First-principles data

| compound | system | functional | remark | initial-state O 1s binding-energy shift (relative to its element's mean in the defect-free film) [eV] | initial-state O 1s binding-energy shift (relative to the same atom without the defect) [eV] |
|---|---|---|---|---|---|
| amorphous InGaZnO4 of low density (5.53 g/cm³) | O atom (bonded to 3 Ga and 1 Zn; 3.28 Å from the defect) at interstitial H (charge -1; as a hydroxyl; nearest metals In at 2.5 Å, In at 2.7 Å, Ga at 2.9 Å, In at 3.0 Å and Ga at 3.0 Å) | r²SCAN | not checked against measurements; a learned potential made the glass; it may ionize in a larger cell; metals trap two of the electrons, and in HSE06 such forms are almost never as stable as charge +1; without the cell's charged background, about 0.2 eV higher per unit of positive charge; with the core hole its sign may differ | -0.59 | 0.05 |